Q: What does DFT-r2SCAN give for PdRh3Te6 (R3)?
A: The Pd 4d projected DOS at the Fermi level (states/eV per Pd atom) is 0.55, the Rh 4d projected DOS at the Fermi level (states/eV per Rh atom) is 0.61, the Te 5s projected DOS at the Fermi level (states/eV per Te atom) is 0.062 and the Te 5p projected DOS at the Fermi level (states/eV per Te atom) is 0.50.